Calculated properties

At the GGA-PBEsol level, a zirconium substitutional on niobium in C1 Mo1 Nb1 Ru1 [P6̄m2] (1 out of 8) shows a DOS near E_F (about ±0.4 eV) of 0.611 states/eV per atom.

According to vdW-DF-C09, Sn substituting for Al in CoPtNi2Al4 [I4/mmm] (1 in 16) has a DOS near E_F (about ±0.4 eV) of 0.548 states/eV per atom, a spin polarization near E_F of -6.11 %, a total magnetization of the cell of 1.454 μB and a largest local spin magnetic moment μ_spin of 0.342 μB.

According to r2SCAN meta-GGA, a chromium substitutional on platinum in fluorite-type PtSn₂ [Fm3̄m] (1 out of 8) has a DOS near E_F (about ±0.4 eV) of 0.302 states/eV per atom, a total magnetization of the cell of 3.342 μB and a largest local spin magnetic moment μ_spin of 3.278 μB.

According to HSE06 hybrid DFT, La substituting for Sc in Sc2C [P-3m1] (1 in 18) has a DOS near E_F (about ±0.4 eV) of 0.563 states/eV per atom.

At the r2SCAN meta-GGA level, the neutral indium self-interstitial in In5 Pd1 Y3 [P31m] (supercell size: 27 atoms) (remark: doubtful: a label or description may not fit the structure that was computed) shows a DOS near E_F (about ±0.4 eV) of 0.384 states/eV per atom.

At the GGA-PBEsol level, Fe substituting for Co (next to 11 Co and 1 Cr) in CrCo8 [I4/mmm] (1 in 24) (remark: doubtful) shows a DOS near E_F (about ±0.4 eV) of 1.264 states/eV per atom, a spin polarization near E_F of -43.80 %, a total magnetization of the cell of 27.07 μB and a largest local spin magnetic moment μ_spin of 2.236 μB.

At the HSE12 level, a silicon substitutional on germanium in Ge1 Ti3 [I4/mmm] (1 out of 9) shows a DOS near E_F (about ±0.4 eV) of 0.575 states/eV per atom.

According to DFT-LDA, neutral antisite gallium on the platinum sublattice in Ga3 Hf4 Pt1 [Pmm2] (supercell size: 32 atoms) has a DOS near E_F (about ±0.4 eV) of 0.624 states/eV per atom.

At the GGA-PBEsol level, a cobalt substitutional on nickel (14-fold site) in Ni₂Ge (dinickel germanide) [P6₃/mmc] (1 out of 24) shows a DOS near E_F (about ±0.4 eV) of 0.586 states/eV per atom.

At the HSE06 hybrid DFT level, a neutral barium-site vacancy in Ba1 Ga2 Ir1 [P6₃/mmc] (supercell size: 32 atoms) shows a DOS near E_F (about ±0.4 eV) of 0.505 states/eV per atom.

According to GGA-PBEsol, a nitrogen substitutional on oxygen (next to 2 Ta) in Ba2 O6 Ru1 Ta1 [P4/mmm] (1 out of 24) has a DOS near E_F (about ±0.4 eV) of 0.326 states/eV per atom, a total magnetization of the cell of 0.000 μB and a largest local spin magnetic moment μ_spin of 0.000 μB.

According to HSE06 hybrid DFT, Co12 Mo2 Ta1 Ti1 [P6̄m2] has a DOS near E_F (about ±0.4 eV) of 0.483 states/eV per atom.